DFT results

We ran HSE06 + SOC on holes in LiMg(NH3)2(BH4)3 (P63/m) (remark: The holes are so heavy that they may hop rather than move in bands, which the calculation assumes) and found that its S (300 K, doping 1e+18 cm⁻³) is 704 uV/K, its S (300 K, doping 1e+19 cm⁻³) is 507 uV/K, its S (300 K, doping 1e+20 cm⁻³) is 315 uV/K and its S (300 K, doping 1e+21 cm⁻³) is 157 uV/K.

We ran HSE06 + SOC on electron carriers in monoclinic TiNb₂O₇ (Cm) and found that its S (300 K, doping 1e+18 cm⁻³) is -498 uV/K, its S (300 K, doping 1e+19 cm⁻³) is -303 uV/K, its S (300 K, doping 1e+20 cm⁻³) is -130 uV/K and its S (300 K, doping 1e+21 cm⁻³) is -12 uV/K.

We ran HSE06 + SOC on holes in SrCa4Te5 (I4/mmm) and found that its S (300 K, doping 1e+18 cm⁻³) is 447 uV/K, its S (300 K, doping 1e+19 cm⁻³) is 254 uV/K, its S (300 K, doping 1e+20 cm⁻³) is 91 uV/K and its S (300 K, doping 1e+21 cm⁻³) is 23 uV/K.

We ran HSE06 hybrid DFT on mobile holes (h⁺) in rhombohedral RbDyS₂ (R-3m) and found that its S (300 K, doping 1e+18 cm⁻³) is 563 uV/K, its S (300 K, doping 1e+19 cm⁻³) is 366 uV/K, its S (300 K, doping 1e+20 cm⁻³) is 182 uV/K and its S (300 K, doping 1e+21 cm⁻³) is 42 uV/K.